{"compound": "Ba2CdC3N6", "space_group": "C2/m", "method": "PBEsol", "mass density [g cm⁻³]": 4.091, "⟨dNN⟩ [Å]": 1.585, "a [Å]": 6.918, "cell parameter along the b axis [Å]": 11.96, "cell parameter along the c axis [Å]": 5.551, "cell angle beta (conventional cell) [°]": 116.3}